Simulation summary

Experimentally, LaPd2As2 (ThCr2Si2 type, collapsed tetragonal, I4/mmm) has a band gap of 0 eV (a metal, no gap). We ran WC on lanthanum palladium arsenide (LaPd2As2) (Fmmm, orthorhombic) and found that its calculated E_gap is 0.00 eV.
When germanium (Cmcm, orthorhombic) is calculated with r²SCAN, the calculated E_gap is 0.00 eV.
When SnPb2O6 (C2/m) is calculated with WC (remark: doubtful: the gap is so narrow that the bands may be crossed or inverted), the calculated E_gap is 0.08 eV.
When ZrSn3S7Se (P3m1) (+1.12% shear strain between [11-20] and [1-100]) is calculated with rVV10, the energy difference ΔE with respect to the unstrained lattice is 0.399 meV/atom and the τ_shear is 0.477 GPa.
We ran HSE06 on ordered In0.75Ga0.25As0.25Sb0.75 (Pm, monoclinic) and found that its formation energy per atom is -0.23 eV atom⁻¹.
We ran r²SCAN on BNbO4 (I41/amd) and found that its formation energy per atom is -2.80 eV atom⁻¹.
When RbBrF2 (P63/mmc) is calculated with PBEsol, the ε(0) is 5.2.
We ran r²SCAN+D3(BJ) on yttrium silver sulfide (YAgS2) (P-421m, tetragonal) and found that its formation energy per atom is -1.65 eV atom⁻¹.
When barium zinc fluoride (Ba2ZnF6) (P-3m1, trigonal) (uniaxially strained by +1.5% along [0001], zero transverse strain) is calculated with SevenNet-0 (machine-learned potential), the energy difference ΔE with respect to the unstrained lattice is 1.108 meV/atom and the longitudinal stress in uniaxial tension (+) or compression (−) is 1.518 GPa.
When NaAgBe2Sb2 (C2/m) is calculated with PBEsol, the a-axis length is 7.173 angstrom, the lattice parameter b is 4.144 angstrom, the lattice parameter c is 8.131 angstrom, the theoretical density is 5.392 g cm⁻³, the mean nearest-neighbour distance is 2.646 angstrom and the average distance between Ag and its 6 nearest neighbours is 2.661 angstrom.
We ran M05 on ordered Mg0.6Cd0.4Se (I-4m2, tetragonal) and found that its calculated E_g^dir is 3.706 eV.
We ran r²SCAN on intermetallic Sc3RhZn2 (P4/mmm, tetragonal) (in the Y3RhZn2 lattice) and found that its frequency of the lowest Γ-point optical mode (negative values denote imaginary frequencies) is 61.61 cm-1.
When intermetallic Nb2MoPd (P4/mmm, tetragonal) is calculated with HISS, the density of states N(E) averaged over approximately E_F ± 0.2 eV is 0.678 states/eV per atom, the avg. Fermi velocity v_F is 4.954 10⁵ m/s, the VRH shear modulus G is 63.37 GPa, the VRH-averaged elastic modulus E is 173.4 GPa, the C11 is 351.3 GPa and the C12 is 176.3 GPa.
When D03 Mg3Y (Fm-3m, cubic) is calculated with r²SCAN, the density of states N(E) averaged over approximately E_F ± 0.2 eV is 0.426 states/eV per atom, the avg. Fermi velocity v_F is 6.820 10⁵ m/s, the Drude plasma energy ħω_p averaged over directions is 4.697 eV and the direction-averaged ρλ is 15.45 10⁻¹⁶ Ω m².
When Br2 I1 La1 (Cmc21, orthorhombic) is calculated with LDA (remark: doubtful: it includes the strain energy of another functional's geometry), the formation energy referenced to the Cmcm phases of LaI3 and LaBr3 is 9.000 meV/atom.
When Al3 As1 In2 N4 (R3m, rhombohedral) is calculated with BLYP, the mean atomic volume is 16.2 A^3/atom.
We ran r²SCAN on CaCdF4 (I41/amd) and found that its frequency of the lowest Γ-point optical mode (negative values denote imaginary frequencies) is 93.87 cm-1, its orientationally averaged electronic relative permittivity ε_r,∞ is 2.401, its long-wavelength index of refraction (isotropic average) is 1.550 and its extraordinary minus ordinary refractive index is 0.002.
When magnesium tin oxide (Mg3SnO) (Pm-3m, cubic) is calculated with PBEsol, the mean atomic volume is 16.4 A^3/atom.
When Os3As2 (P-3m1) is calculated with LDA, the mean atomic volume is 15.2 A^3/atom.
We ran r²SCAN on O5 Si1 V2 (I41/amd, tetragonal) ([001] axis strained uniaxially by -3%) and found that its mean atomic volume is 11.0 A^3/atom.
When As1 Mo1 N1 (Cmc21, orthorhombic) is calculated with LDA, the density of states N(E) averaged over approximately E_F ± 0.2 eV is 0.350 states/eV per atom.
When ordered In0.625Al0.25Ga0.125N (Cm, monoclinic) is calculated with PET-OMAD-S (machine-learned potential), the mean atomic volume is 13.6 A^3/atom.
We ran PBEsol on C2 In1 P1 Ti4 (P-6m2, hexagonal) and found that its formation energy per atom is -0.93 eV atom⁻¹.
When Zn2C (P63/mmc) is calculated with r²SCAN, the theoretical density is 5.672 g cm⁻³, the mean nearest-neighbour distance is 2.123 angstrom, the a-axis length is 3.374 angstrom, the lattice parameter c is 8.478 angstrom and the mean Zn-site bond distance (CN = 3) is 2.123 angstrom.
We ran PBEsol on magnesium niobium sulfide (MgNb2S6) (C2/m, monoclinic) (remark: doubtful) and found that its orientationally averaged electronic relative permittivity ε_r,∞ is 7.948 and its long-wavelength index of refraction (isotropic average) is 2.819.
When HfIr2Ga (I4/mmm) is calculated with MACE-MPA-0 (machine-learned potential), the formation energy per atom is -0.81 eV atom⁻¹.
When cobalt tantalum oxide (CoTaO3) (R-3, rhombohedral) is calculated with r²SCAN, the magnetization M is 0.40 μ_B/atom.
When mercury cadmium telluride (Hg2CdTe3) (Imm2, orthorhombic) is calculated with mBEEF, the calculated E_gap is 0.00 eV.
When intermetallic Ti6Mn3Al2Tl (Cmmm, orthorhombic) (in the Ti6Mn3TlIn2 lattice) is calculated with PET-OMat-S (machine-learned potential), the frequency of the lowest Γ-point optical mode (negative values denote imaginary frequencies) is 84.03 cm-1.
We ran RPA@PBEsol on calcium vanadium manganese phosphide (CaVMnP2) (I-4m2, tetragonal) (remark: doubtful: it includes the strain energy of another functional's geometry) and found that its formation energy per atom is -0.80 eV atom⁻¹.
We ran r²SCAN-L on As1 N3 Sc4 (Pm-3m, cubic) (remark: doubtful: the cell and its end members may not have kept one structure) and found that its formation energy referenced to the Fm-3m phases of ScN and ScAs is 498.5 meV/atom.
When Pb1 Se1 Sn1 Te1 (Amm2, orthorhombic) (+2% (010) biaxial strain) is calculated with r²SCAN+rVV10 (remark: doubtful: the gap is so narrow that the bands may be crossed or inverted), the calculated E_g^dir is 0.687 eV.